Simulation summary

With HSE06, we obtain for the point defect Pb_Sn (site 2 of 2) in CuSn2Sb3 (Cc) (1 in 12) a N(E) within ~0.4 eV of E_F of 0.067 states/eV per atom.
Calculations on the point defect Ti_i[0] in CuAlTiS4 (Imma) (28-atom cell, from the pure elements) with HSE06 (remark: doubtful: it includes the strain energy of another functional's geometry) yield a formation energy E_f of -0.16 eV.
With PBEsol, we obtain for Cs2PbSbH (P21/m) a Voigt–Reuss–Hill shear modulus of 5.72 GPa, a Young's modulus E in the Hill approximation of 15.15 GPa, a polycrystalline Poisson's ratio ν (Hill average) of 0.325, a polycrystalline P-wave velocity of 2.066 km s⁻¹ and a transverse sound velocity v_t of the polycrystalline aggregate of 1.052 km s⁻¹.
With MS0, we obtain for a freestanding sheet of ordered HfS1.5Se0.5 an ionisation energy of 6.42 eV.